cubic Ni3Ge(111)/hexagonal BN(0001) interface
functional: r2SCAN+rVV10 with HSE06 band edges
remark: this method failed a lab check: a barrier's change between two metals on one substrate
electron barrier: 2.92 eV
hole barrier: 2.59 eV

P4/nmm ZrS(001) on P-31m Li2ZrF6(20-21)
functional: r2SCAN+rVV10 with HSE06 band edges
remark: this method failed a lab check: a barrier's change between two metals on one substrate
electron barrier: 0.93 eV
hole barrier: 8.05 eV

a-Al0.5Y0.5O1.29N0.14 on top of GaN
functional: r2SCAN with hybrid band edges
remark: a learned potential made the glass; this method failed a lab check: barrier for electrons
electron barrier: 1.733 eV

TaSi2 on Si(110), with segregated Er
functional: r2SCAN with HSE06 band edges
remark: this method failed its lab check; 4f levels left out
electron barrier: 0.28 eV
hole barrier: 0.84 eV

ML α-In2Se3 (tetrahedral In down)/Nb2CS2 interface
functional: r2SCAN+rVV10 with HSE06 band edges
remark: this method failed a lab check: a barrier's change between two contacts, against spectra
electron barrier: 1.314 eV
hole barrier: 0.224 eV

Os–AlP(001) interface
functional: r2SCAN with HSE06 band edges
remark: this method failed a lab check: a barrier's change between two contacts on one III–V crystal; this method failed a lab check: a barrier's change between two nitrides or other such compounds on Si or Ge
electron barrier: 0.59 eV
hole barrier: 1.67 eV

fcc Ni(111)/α-GaGeTe(0001) interface
functional: r2SCAN+rVV10 with HSE06 band edges
remark: this method failed a lab check: a barrier's change between two metals on one substrate
electron barrier: 0.44 eV
hole barrier: 0.37 eV

orthorhombic AuSn4(010)/cubic SrS(100) interface
functional: r2SCAN+rVV10 with HSE06 band edges
remark: this method failed a lab check: a barrier's change between two metals on one substrate
electron barrier: 1.57 eV
hole barrier: 1.84 eV

CuGa2 on Si(110)
functional: r2SCAN with HSE06 band edges
remark: this method failed its lab check
electron barrier: 0.71 eV
hole barrier: 0.40 eV

P63/mmc Tl(10-11) on P21/c HfO2(11-1)
functional: r2SCAN+rVV10 with HSE06 band edges
remark: this method failed a lab check: a barrier's change between two metals on one substrate
electron barrier: 1.58 eV
hole barrier: 4.08 eV

CuZn–H-terminated diamond(001) interface
functional: r2SCAN with HSE06 band edges
remark: this method failed its lab check
electron barrier: 4.91 eV
hole barrier: 0.39 eV

MnSi–β-Ga2O3(100) interface
functional: r2SCAN with HSE06 band edges
remark: this method failed its lab check
electron barrier: 0.35 eV
hole barrier: 3.84 eV

Zr3In on 4H-SiC(000-1)
functional: r2SCAN with HSE06 band edges
remark: this method failed its lab check
electron barrier: 1.64 eV
hole barrier: 1.49 eV

L10 MnPt(001)/tetragonal LaCuOS(001) interface
functional: r2SCAN+rVV10 with HSE06 band edges
remark: this method failed a lab check: a barrier's change between two metals on one substrate
electron barrier: 2.16 eV
hole barrier: 0.69 eV

ML PtSe2/RuAl(110) interface
functional: r2SCAN+rVV10 with HSE06 band edges
remark: the sheet didn't stay whole; this method failed a lab check: a barrier's change between two contacts, against spectra
electron barrier: 1.118 eV
hole barrier: 0.623 eV

Ti2Pd3–Ge(111) interface
functional: r2SCAN with HSE06 band edges
remark: this method failed its lab check
electron barrier: 0.53 eV
hole barrier: 0.13 eV

tetragonal YSi2(001)/hexagonal CuScO2(11-20) interface
functional: r2SCAN+rVV10 with HSE06 band edges
remark: this method failed a lab check: a barrier's change between two metals on one substrate
electron barrier: 1.32 eV
hole barrier: 2.33 eV

YSe–SiGe(001) interface
functional: r2SCAN with HSE06 band edges
remark: this method failed its lab check
electron barrier: 0.58 eV
hole barrier: 0.45 eV

fluorite-type NiSi2(110)/orthorhombic Ca3AsN(100) interface
functional: r2SCAN+rVV10 with HSE06 band edges
remark: this method failed a lab check: a barrier's change between two metals on one substrate
electron barrier: 1.66 eV
hole barrier: -0.03 eV

Cmcm Pd3S(001) on C2/c LaNbO4(110)
functional: r2SCAN+rVV10 with HSE06 band edges
remark: this method failed a lab check: a barrier's change between two metals on one substrate
electron barrier: 2.20 eV
hole barrier: 3.06 eV

Fm-3m YSe(100) on Fm-3m LaP(100)
functional: r2SCAN+rVV10 with HSE06 band edges
remark: this method failed a lab check: a barrier's change between two metals on one substrate
electron barrier: -0.44 eV
hole barrier: 0.52 eV

hexagonal NbN(10-11)/trigonal GeO2(10-10) interface
functional: r2SCAN+rVV10 with HSE06 band edges
remark: this method failed a lab check: a barrier's change between two metals on one substrate
electron barrier: 0.73 eV
hole barrier: 4.70 eV

RhBi2–3C-SiC(001) interface
functional: r2SCAN with HSE06 band edges
remark: this method failed its lab check
electron barrier: 0.90 eV
hole barrier: 1.32 eV

Pd(001) on BaO-terminated BaTiO3(001) (cubic perovskite structure)
functional: r2SCAN+rVV10 with HSE06 band edges
remark: the interface didn't stay intact
electron barrier: 1.79 eV